{"compound": "CuScSSe", "space_group": "C2/m, No. 12", "method": "HISS", "mean atomic volume [Å^3/atom]": 20}
{"compound": "EuB2", "space_group": "I4/mmm, No. 139", "method": "PET-OMat-S (machine-learned potential)", "remark": "not the ground state", "lowest optical phonon frequency at Γ (imaginary shown as negative) [1/cm]": 143.7}
{"compound": "BaO", "space_group": "P63/m", "method": "r²SCAN", "relative energy (rocksalt phase = 0) [meV/atom]": 152.5}
{"compound": "rock-salt MgSe", "space_group": "Fm-3m", "system": "-2.25% uniaxial strain along [111]", "method": "PBEsol+D3", "mean atomic volume [Å^3/atom]": 20}
{"compound": "Cd3Te2Cl2", "space_group": "I213", "method": "r2SCAN+D3(BJ)", "mean atomic volume [Å^3/atom]": 29}
{"compound": "Ca2LaNbO6", "space_group": "R3", "method": "HSE", "calculated minimum direct energy gap [eV]": 5.376}
{"compound": "Mg2TaTi", "space_group": "P4/mmm, No. 123", "method": "r²SCAN", "calculated band gap [eV]": 0.0}
{"compound": "AlCuRuIr", "space_group": "F-43m, No. 216", "method": "N12", "enthalpy of formation [eV per atom]": -0.2}
{"compound": "SrPbAlNbO6", "space_group": "F-43m", "method": "GGA-PBEsol", "εs": 73}
{"compound": "Bi2Sr3Se6", "space_group": "R-3m, No. 166", "system": "-1.5% uniaxial strain along [1-100], other dimensions held", "method": "r2SCAN+D3(BJ)", "remark": "without LO-TO splitting", "highest Γ-point phonon frequency [1/cm]": 208}
{"compound": "ZnCd5", "space_group": "P-6m2, No. 187", "method": "LAK", "remark": "doubtful: it relaxed to a cell whose proportions differ from the given one's by over 8%", "mean atomic volume [Å^3/atom]": 24}
{"compound": "LiNa3H4S4", "space_group": "P1, No. 1", "system": "on the lattice of Na3LiH4Se4", "method": "GGA-PBEsol", "calculated band gap [eV]": 3.0}